Computed values

formula  symmetry  case  theory  remark  result
reaction TaCp(NH)* → Ta(Cp)* + NH* on N-terminated ε-TaN(10-11)  -  -  harmonic transition-state theory on r2SCAN+rVV10//rev-vdW-DF2  the same calculation in rev-vdW-DF2 missed its lab check on barriers; no saddle was found on the path  log₁₀ of the forward rate constant kf (s⁻¹) at 200 °C 7.9; log₁₀ of the forward rate constant kf (s⁻¹) at 300 °C 9.0; log₁₀ of the forward rate constant kf (s⁻¹) at 400 °C 9.7; log10(k_rev/s⁻¹) at 300 °C, per site at unit coverages 8.9
clean NiSi(010) (Pnma setting, b the shortest axis)  -  surface Si atom (bonded to 4 Ni and Si, and to Ga of the adsorbate; 0.2 Å above the adsorbate-free surface's top heavy atom) beside intact adsorbed GaCl3, surface coverage 0.89 nm⁻²  PBEsol ΔSCF on r2SCAN+rVV10 geometries  its lab check passed, but had no case like this; the thin slab distorts; the surface is metastable, as it has a lower form; partly dissociated, with a bond stretched by over 18%; at best metastable, as a reacted form is lower  Si 2p3/2 binding energy (referenced to the Fermi level, calibrated to one measured line) 99.41 eV; silicon 2p3/2 core-electron binding energy shift (ΔCEBE) from the same level in the substrate -0.36 eV
a shorted capacitor of polar (Pca21) ZrO2 (001) between Ti-ended TiN(111) electrodes  -  8 cation planes thick, rock-salt TiN strained to fit the film, abrupt single-domain model, polarization counted from cubic fluorite, with 1/2 F added for each outermost cation at its top interface, polarized away from the top interface  PBEsol with a finer k-mesh on r2SCAN+rVV10 geometries  not checked against measurements; includes any change in the interface's reconstruction  energy change from the stoichiometric interface (relative to F2 at 0 K, uncorrected) -4.38 eV per F added
the gas-phase abstraction Mo((CH3)3CN)2(N(CH3)2)2 + OH → Mo((CH3)3CN)2(CH3NCH2)(N(CH3)2) + H2O  -  -  r2SCAN-D4//ωB97X-D3(BJ)  the same calculation in ωB97M-V missed its lab check on transition metals' reaction enthalpies  ΔH of reaction at 298 K -130.0 kJ mol⁻¹
LiF  Fm-3m  (210) surface, 16.1 Å slab, cut between atomic planes 0.89 Å apart, with Li and F outermost on both sides, reconstructed in a cell of 3.99 × 8.92 Å  r²SCAN  may be a surface state  binding energy of the highest occupied state relative to the vacuum level 8.14 eV
Ga-Zn-O in the amorphous phase (Ga:Zn at. ratio 1:1)  -  Zn atom (bonded to 4 O; 3.64 Å from the defect) at interstitial H (charge -1; as H on metal; nearest metals Ga at 1.5 Å, Zn at 2.1 Å, Ga at 2.7 Å, Zn at 2.9 Å and Ga at 3.1 Å)  r²SCAN  not checked against measurements; a learned potential made the glass; usually not the lowest form at this charge; without the cell's charged background, about 0.2 eV higher per unit of positive charge; with the core hole its sign may differ  initial-state Zn 1s core-level shift (CLS) from the mean Zn binding energy in the defect-free film 0.14 eV; initial-state zinc 1s core-electron binding energy minus that of the same atom without the defect 0.00 eV
hexagonal lanthanum(III) oxide  P-3m1, trigonal  germanium dopant on a lanthanum site, charge 0, spin 1/2, about C3v symmetry, nucleus: La with 7 O at 2.36 to 2.76 Å, 3.91 Å from the atom with the most spin, mean of 6 alike  HSE  this charge is never the stable one  net unpaired spin inside the atomic Voronoi polyhedron 0.004 electrons; integrated d spin density inside the atomic PAW sphere 0.002 electrons; f-electron spin density integrated over the atomic PAW sphere 0.001 electrons
hydrogenated amorphous Si network (H12Si108) in which 10% of the atoms are H  -  reaction Si-H + CH3OH → Si-OCH3 + H2 of one molecule with one Si-H bond, at one 1.49 Å bond picked as typical, with the attacked Si bonded to 1 H and 3 Si, and the leaving H to 1 Si, in the product  r2SCAN+rVV10  a learned potential made the glass  QTAIM charge of the attacked Si center 0.80 e; Bader charge of the oxygen from the molecule -1.42 e